Calculated properties

| Compound | Space group | System | Theory | Result |
|---|---|---|---|---|
| As₂BiO₁₀Sb | P1̄ | +2% (100) biaxial strain | HSE06@PBE | calculated lowest direct bandgap 2.165 eV |
| TaTiO4 | Cmmm | +1.5% biaxial strain in the (100) plane | PBE | atomic volume 12 Å3/atom |
| GeS | - | 2D form | r2SCAN | electron affinity (EA) 3.3 eV |
| CdCl2 | R-3m | - | PBE+D3(BJ) | low-frequency dielectric constant 7 |